{"compound": "amorphous InGaZnO4 of low density (4.75 g/cm³)", "system": "In atom (bonded to 6 O; 3.83 Å from the defect) at an O vacancy (charge 0; the missing O was bonded to 2 Ga and 1 Zn; nearest metals Zn at 1.3 Å, Ga at 1.6 Å, Ga at 1.7 Å, Ga at 3.5 Å and In at 3.8 Å)", "method": "HSE06 on r²SCAN geometries", "remark": "such values missed their lab check, which had only other elements; a learned potential made the glass", "nuclear quadrupole interaction constant C_Q(¹¹⁵In) [MHz]": 94}